- Mo2S3Te [Pmn21]: r2SCAN+D3(BJ) enthalpy of formation -0.85 eV atom⁻¹
- MgB2H8 [P-3m1]: LDA enthalpy of formation -0.16 eV atom⁻¹
- MnPtSn [No. 131]: PBEsol enthalpy of formation -0.20 eV atom⁻¹
- LiAlO<sub>2</sub> [No. 156]: PBEsol enthalpy of formation -2.54 eV atom⁻¹; vs experimental value: LiAlO2 (phase not stated): formation enthalpy -1189.6 kJ/mol, or -3.0823 eV/atom (298 K)
- Hf<sub>2</sub>ZrTiO<sub>8</sub> [No. 111]: LDA enthalpy of formation -3.83 eV atom⁻¹
- Ruddlesden–Popper Sr3V2O7 [I4/mmm]: LDA (remark: doubtful: it includes the strain energy of another functional's geometry) enthalpy of formation -3.19 eV atom⁻¹
- Pb2STe [P4/mmm]: PBE enthalpy of formation -0.40 eV atom⁻¹
- NbTe<sub>2</sub>, 2D slab: PBEsol enthalpy of formation -0.40 eV atom⁻¹
- Al3BAs4 [P-43m]: r2SCAN+D3(BJ) enthalpy of formation -0.34 eV atom⁻¹
- ZrCrN<sub>2</sub> [No. 164]: MACE-MPA-0 (machine-learned potential) (remark: not the ground state) enthalpy of formation -0.78 eV atom⁻¹
- TaNbC [No. 156]: PBE enthalpy of formation -0.61 eV atom⁻¹
- MoZr<sub>2</sub>Se<sub>6</sub> [No. 12]: r²SCAN (remark: not the ground state; doubtful: it includes the strain energy of another functional's geometry) enthalpy of formation -1.16 eV atom⁻¹